DFT results

We ran DFT (r2SCAN) on MnRhTeO6 (space group P-31c) and found that its spin-wave stiffness constant D is 259 meV Å² and its Aex is 4.1 pJ/m.
When B2 VRu (space group Pm-3m) is calculated with DFT (r2SCAN), the spin-wave stiffness constant D is 1550 meV Å² and the Aex is 18 pJ/m.